DFT results

MoVZnO4 (C2/c) was studied in HSE06 hybrid DFT, where its calculated band gap equals 1.94 eV.

Pd5Sb2 (C2/m) was studied in r2SCAN meta-GGA, where its width of hyperbolic range equals 0.00 eV and its mean interband ε2 from 800 to 2500 nm equals 34.

AcLa3K4Se8 (R-3m) was studied in r2SCAN+rVV10, where its formation energy equals -2.09 eV per atom.

AgYBaTe3 (C2/m) was studied in r2SCAN+rVV10 shifted to the HSE06 gap, where its refractive index at 589 nm (at 4° from a) equals 3.19, its refractive index at 589 nm (nearly perpendicular to the ab plane) equals 3.26 and its refractive index at 589 nm (along b) equals 3.28.